[r2SCAN] Ca₂Ag₃Au₃Ga₄ (space group #44): average DOS within approximately ±0.4 eV of the Fermi level = 0.318 states/eV per atom, highest zone-center phonon frequency of the computed cell = 226.1 1/cm, energy relative to the composition-weighted average of CaAg₃Ga₂ and CaAu₃Ga₂ in their Cmmm forms = -24.63 meV/atom
[TASK] Cd2Mg2SeTe3 (space group P3m1), +1.5% shear strain between [1-100] and [11-20]: calculated minimum direct band gap = 2.689 eV
[r2SCAN] CsIO₃ (space group #160): heat of formation = -1.07 eV atom⁻¹; vs expt.: CsIO3 (phase not stated): formation enthalpy -526.3 kJ/mol (298 K)
[LDA] D022 VAl₃, +1% biaxial strain in the (110) plane: atomic volume = 14.1 Å3/atom
[LDA] NiS2 (space group Pnnm), on the lattice of NiSe2: lowest optical-branch frequency at the BZ center (negative for an imaginary mode) = 83.96 1/cm
[r2SCAN+D3(BJ)-ATM] VRhZn (space group P4/nmm), -3% biaxial strain in the (001) plane, other dimensions held (remark: doubtful: the average over energy may be far from the value at the Fermi level itself, and can even change the other way): average DOS within approximately ±0.2 eV of the Fermi level = 0.547 states/eV per atom
[PBEsol+DMFT] hcp Rh (space group P63/mmc), at 12 GPa: calculated energy band gap = 0.00 eV; vs expt.: Rh (Fm-3m) at ambient pressure: band gap 0 eV (a metal, no gap)
[PBEsol] Pt4Ni3PdSi4 (space group I-42m): heat of formation = -0.68 eV atom⁻¹
[HSE06] NbW₂MoC₄ (space group #35): average DOS within approximately ±0.2 eV of the Fermi level = 0.285 states/eV per atom
[HSE06] TaVMn (space group #74): heat of formation = 0.30 eV atom⁻¹
[r2SCAN+rVV10] CaZnCu (space group #129): average DOS within approximately ±0.2 eV of the Fermi level = 0.470 states/eV per atom
[HSE06] MoPt2 (space group Immm), -1% uniaxial strain along [010] (remark: without LO-TO splitting): top zone-centre optical mode = 187 1/cm